formula	space group	method	atomic volume [Å3/atom]
Pt2In	P63/mmc	WC	16.9